With DFT-r2SCAN, we obtain for an O atom (bonded to 2 In and 1 Ga; 4.00 Å from the defect) at an O vacancy (charge +2; the missing O was bonded to 2 In and 1 Zn; nearest metals In at 2.2 Å, Ga at 2.4 Å, Zn at 2.7 Å, Ga at 3.0 Å and In at 3.0 Å) in InGaZnO₄ (amorphous) (remark: such values missed their lab check; a learned potential made the glass) a quadrupole coupling C_Q of ¹⁷O of 5.24 MHz and a field-gradient asymmetry η of 0.16.